Simulation summary

crystal & space group & theory & cell volume per atom [Å³ per atom] \\
\hline
Pt$_{3}$Sb & I4/mmm, #139 & r²SCAN & 17 \\
Ba3Cu2 & P-6m2 & r²SCAN & 42 \\
Cs$_{2}$WO$_{4}$ (cesium tungstate) & R3m, #160 & r²SCAN & 30 \\
NaCdO(OH) & Cmcm, #63 & r2SCAN+rVV10 & 11 \\
CaY$_{2}$CBr$_{4}$ & P$\bar{3}$m1, #164 & r²SCAN & 27 \\
LiZr3C2O2 & R-3m & r²SCAN & 12 \\
NaGaOSe & P6$_{3}$/m, #176 & r²SCAN & 26 \\
Na$_{2}$Sr$_{3}$O$_{4}$ & R$\bar{3}$m, #166 & r2SCAN+rVV10 & 16 \\